Calculated properties

a Si dangling bond (backed by three Si) near the interface of SiO2 on Si(001) (model 3), 0.8 Å into the Si from interface 2, total charge -1, reaction: Si-H + H in a bond of the channel → bare Si + H2
functional: HSE06
remark: one path at one site in one model; the bonds that change differ from those named; the reactants have a lower arrangement; this method missed its lab check
energy of the initial state relative to the neutral dangling bond alone, H2 in the gas and an electron at the conduction edge of Si: 0.15 eV